Nb3W3Mo in Cm by r²SCAN -> cell parameter a 4.544 Å, lattice parameter b 3.210 Å, c-axis length 16.09 Å
SnGaCo in Ima2, orthorhombic by r²SCAN -> density 8.576 g/cm^3, mean distance to the closest neighbouring atom 2.566 Å, cell parameter a 5.222 Å, lattice parameter b 6.062 Å, c-axis length 6.052 Å, mean separation ⟨d⟩ between tin and its 15 closest neighbors 3.019 Å